Simulation summary

Formula  System  Theory  Remark  Result
6-atom bismuth cluster on the (0001) surface of ruthenium  best structure from the search, no reaction with the substrate  RPBE  the same calculation in r2SCAN+rVV10 missed its lab check; a larger cell may hold a lower, longer shape  Eb/n relative to isolated adatoms (positive = attractive) -0.06 eV; binding energy of one atom to the rest of the adsorbed cluster, relative to an isolated adatom (positive if bound) -0.33 eV; energy released per atom on forming the adsorbed cluster from free gas-phase atoms (positive if exothermic) 3.54 eV; ΔE of fission into supported clusters of size 4 and 2 -0.56 eV; ΔE of fission into supported clusters of size 3 and 3 -0.64 eV
a 2-atom W cluster on fluorinated α-Al2O3(0001), with 15.3 bridging F per nm²  lowest form found, unreacted with the surface  rev-vdW-DF2  the same calculation in r2SCAN+rVV10 missed its lab check; the flat form isn't level  Eb/n relative to isolated adatoms (positive = attractive) 2.59 eV; binding energy of one atom to the rest of the adsorbed cluster, relative to an isolated adatom (positive if bound) 5.18 eV; ΔE per atom relative to bulk metal 5.99 eV; energy released per atom on forming the adsorbed cluster from free gas-phase atoms (positive if exothermic) 2.74 eV
Ag_2/ML-WSe2 (ML = monolayer)  best structure from the search, no reaction with the substrate  PBEsol  the same calculation in r2SCAN+rVV10 missed its lab check  Eb/n relative to isolated adatoms (positive = attractive) 0.61 eV; binding energy of one atom to the rest of the adsorbed cluster, relative to an isolated adatom (positive if bound) 1.21 eV; ΔE per atom relative to bulk metal 1.79 eV; energy released per atom on forming the adsorbed cluster from free gas-phase atoms (positive if exothermic) 1.30 eV
6-atom Ru cluster on TiN(111) terminated by a complete NH layer at the positions of the next N layer  best structure from the search, no reaction with the substrate  PBEsol  the same calculation in r2SCAN+rVV10 missed its lab check; rests on an intact structure that is metastable against reacting with the surface; an idealized termination  Eb/n relative to isolated adatoms (positive = attractive) 0.57 eV; binding energy of one atom to the rest of the adsorbed cluster, relative to an isolated adatom (positive if bound) 1.61 eV; ΔE per atom relative to bulk metal 2.75 eV; energy released per atom on forming the adsorbed cluster from free gas-phase atoms (positive if exothermic) 5.02 eV; ΔE of fission into supported clusters of size 4 and 2 3.36 eV
Ag_3 cluster on bare TaN(100) with a distorted cubic structure of the substrate  best structure from the search, no reaction with the substrate  r2SCAN+rVV10  this method missed its lab check; the slab's magnetism may be an artefact; a cluster changed between flat and heaped in this method; a soft, vacancy-free slab, unlike the real crystal  Eb/n relative to isolated adatoms (positive = attractive) 0.27 eV; binding energy of one atom to the rest of the adsorbed cluster, relative to an isolated adatom (positive if bound) 0.47 eV; ΔE per atom relative to bulk metal 0.88 eV; energy released per atom on forming the adsorbed cluster from free gas-phase atoms (positive if exothermic) 2.29 eV
2-atom aluminum cluster on the (110) surface of tungsten  best structure from the search, no reaction with the substrate  RPBE  the same calculation in r2SCAN+rVV10 missed its lab check  Eb/n relative to isolated adatoms (positive = attractive) 0.17 eV; binding energy of one atom to the rest of the adsorbed cluster, relative to an isolated adatom (positive if bound) 0.34 eV; ΔE per atom relative to bulk metal -0.58 eV; energy released per atom on forming the adsorbed cluster from free gas-phase atoms (positive if exothermic) 3.74 eV
In_4/ML-MoS2 (ML = monolayer)  best structure from the search, no reaction with the substrate  HSE06+D3(BJ)//r2SCAN+rVV10  the same calculation in r2SCAN+rVV10 missed its lab check; a larger cell may hold a lower, longer shape; the program warned about an electronic state  Eb/n relative to isolated adatoms (positive = attractive) 0.26 eV
4-atom Mo cluster on the β-Si3N4(10-10) surface terminated by 4.5 NH2 and 4.5 NH per nm²  best structure from the search, no reaction with the substrate  HSE06+D3(BJ)//r2SCAN+rVV10  the same calculation in r2SCAN+rVV10 missed its lab check; may include a change of the surface itself; rests on an intact structure that is metastable against reacting with the surface  Eb/n relative to isolated adatoms (positive = attractive) 1.87 eV; energy released per atom on forming the adsorbed cluster from free gas-phase atoms (positive if exothermic) 2.77 eV; ΔE of fission into supported clusters of size 2 and 2 1.99 eV